1. reconstructed amorphous SiO2 with free OH after addition of HF at 0.7 per nm², recoil ejection of F from the surface, kick along the outward normal to the F atom, which has 1 F-Si bond to the surface and is outermost, 1.45 nm² cell at 0 K, one trajectory after a recoil of 8.694 eV: r2SCAN molecular dynamics (remark: a learned potential made the glass) largest force drawing F back toward the surface 4.81 eV/Å, height of the F atom above its initial position when the force peaks 0.53 Å, outgoing angle θ_out measured from the normal as the F gets clear of the surface 17 °, kinetic energy of F parallel to the surface at the moment of escape 0.13 eV, instantaneous kinetic energy of the substrate atoms as the F breaks clear 0.41 eV, max. displacement in the slab as the F gets clear 0.49 Å